1. YPt4GaAl2 (space group R-3m, no. 166): r2SCAN meta-GGA energy of formation -1.05 eV per atom
2. Zr2NiZn3 (space group P63/mmc, no. 194): r2SCAN meta-GGA permittivity at 633 nm (ε1) -5.3, permittivity at 633 nm (ε2) 18
3. HfCu2P2 (space group P-3m1, no. 164): r2SCAN meta-GGA wavelength (dip in reflectance) 620 nm, reflectance (dip in reflectance) 42 %
4. SrSF (space group C2/m): r2SCAN meta-GGA hole mass (along b) 1.4 m_e, hole mass (at 2° from the normal to the bc plane) 5.0 m_e, hole mass (at 2° from c) 12 m_e
5. NaAlSiO4 (space group Pca21, no. 29): r²SCAN shifted to the HSE06 gap refractive index at long wavelengths 1.50, electronic permittivity 2.25, refractive index at 589 nm 1.51, birefringence at long wavelengths 0.001, birefringence at 589 nm 0.001, Abbe number 75 [experimental value: NaAlSiO4 (high carnegieite, cubic): refractive index 1.51 (at 589 nm, high-temperature form); NaAlSiO4 (nepheline, P63): size of the birefringence 0.005 (single crystal, at 589 nm)]
6. Hf2V3Ru (space group P63/mmc, no. 194): r2SCAN meta-GGA mean Bader charge (Hf) 1.18 e, mean Bader charge (V) -0.04 e, mean Bader charge (Ru) -2.25 e
7. NbWMo2 (space group Immm): r2SCAN meta-GGA permittivity at 633 nm (ε1) -2.0, permittivity at 633 nm (ε2) 28
8. HoBiCd2O6 (space group R3, no. 146): r2SCAN meta-GGA mean electron mass 0.29 electron masses